DFT results

formula  symmetry  system  theory  result
Al3Ge2La3Rh  P-62m  -  GGA-PBEsol  K0 83 GPa
CuSiY  P4/nmm  lead substituting for silicon (Pb_Si), substituted fraction x = 1/8  HISS  DOS near EF (about ±0.4 eV) 0.223 states/eV per atom